| crystal | space group | system | theory | remark | substitution energy [eV] |
|---|---|---|---|---|---|
| tetragonal La<sub>8</sub>Rh<sub>5</sub>Co | I-4 | manganese atom occupying a rhodium lattice site (site 1 of 2), 1 out of 10 | HSE | doubtful: the cells may be in different spin or electronic states, so their differences needn't come from the stated change | 1.6 |